Computed values

PBE predicts that PbSiC2 (P3m1) (P3m1-ordered, unlike-pair fraction 25%) has a formation energy of 0.86 eV atom⁻¹.
Experiment gives Mn4N (Pm-3m) a formation enthalpy of -30 kcal/mol (298 K). LDA predicts that Mn4N (P-43m) (remark: doubtful: it includes the strain energy of another functional's geometry) has a formation energy of 0.04 eV atom⁻¹.
optB88-vdW predicts that SnMoSe3Te (P3m1) has a formation energy of -0.25 eV atom⁻¹.
MACE-MPA-0 (machine-learned potential) gives ScNbPt2 (Amm2) a formation energy of -0.84 eV atom⁻¹.
LDA predicts that an atomically thin sheet of Ba2SnGeS4 has a formation energy of -1.16 eV atom⁻¹.
PBE gives CaHgSn2 (P4/mmm) a formation energy of -0.37 eV atom⁻¹.
PET-MAD-S 1.6 (machine-learned potential) predicts that Zr4SSe6Te (P3m1) (remark: doubtful: it includes the strain energy of another functional's geometry) has a formation energy of -1.52 eV atom⁻¹.
revPBE predicts that Mg3SSeTe (P3m1) (remark: doubtful: it includes the strain energy of another functional's geometry) has a formation energy of -1.12 eV atom⁻¹.
MACE-MPA-0 (machine-learned potential) gives YCoNi4 (Cmmm) a formation energy of -0.26 eV atom⁻¹.
PW91 predicts that Co3Cu (Pmmm) (remark: doubtful: it includes the strain energy of another functional's geometry) has a formation energy of 0.12 eV atom⁻¹.
MACE-MPA-0 (machine-learned potential) predicts that RbLaSi2O6 (P4/mmm) has a formation energy of -2.64 eV atom⁻¹.
PET-OMat-S (machine-learned potential) predicts that VW2CN2 (P3m1) has a formation energy of -0.50 eV atom⁻¹.
PBE+U predicts that Li3FeNi4O8 (C2/m) has a formation energy of -1.55 eV atom⁻¹.
PBE+U gives BaSr2Mn3O9 (P63/mmc) a formation energy of -2.47 eV atom⁻¹.
PET-MAD-S 1.6 (machine-learned potential) predicts that K2AgCl3 (P-3m1) has a formation energy of -1.70 eV atom⁻¹.
SevenNet-l3i5+D3(BJ) (machine-learned potential) gives Si11GeN16 (P1) a formation energy of -1.16 eV atom⁻¹.
PET-OMAD-S (machine-learned potential) predicts that RbBaInP2 (P-4m2) has a formation energy of -0.31 eV atom⁻¹.
PW91 gives WPd (P4/mmm) (remark: doubtful: it includes the strain energy of another functional's geometry) a formation energy of 0.10 eV atom⁻¹.
PBE+D4 gives In6PAs3Sb2 (P3m1) (remark: doubtful: it includes the strain energy of another functional's geometry) a formation energy of -0.10 eV atom⁻¹.
PBEsol predicts that Ba3SrTa2O9 (P-3m1) has a formation energy of -3.07 eV atom⁻¹.
PBE predicts that In6Al2N7P (Cm) has a formation energy of -0.10 eV atom⁻¹.
SevenNet-l3i5 (machine-learned potential) gives ZrTiS4 (P21/m) a formation energy of -1.30 eV atom⁻¹.
r²SCAN gives Pb4GeSn3 (Cm) a formation energy of 0.15 eV atom⁻¹.
PBE gives RuRhAl2 (P2/m) a formation energy of -0.90 eV atom⁻¹.
PBEsol gives SnGeSi10 (Cm) a formation energy of 0.05 eV atom⁻¹.
PBEsol predicts that Heusler MnNi2Ge has a formation energy of -0.23 eV atom⁻¹.
PBE+U gives EuOs2Si2 (Fddd) a formation energy of -0.51 eV atom⁻¹.
r²SCAN gives TaMoC2 (P4/mmm) a formation energy of -0.31 eV atom⁻¹.
PBE gives InLiO (P-42m) a formation energy of -0.94 eV atom⁻¹.
r²SCAN predicts that Ga6P2NAs3 (P31m) (remark: doubtful: it includes the strain energy of another functional's geometry) has a formation energy of -0.39 eV atom⁻¹.
r²SCAN gives Ta2NbSi6 (C222) a formation energy of -0.48 eV atom⁻¹.
r²SCAN predicts that CaCdCoAs2 (I-4m2) (remark: doubtful: it includes the strain energy of another functional's geometry) has a formation energy of -0.38 eV atom⁻¹.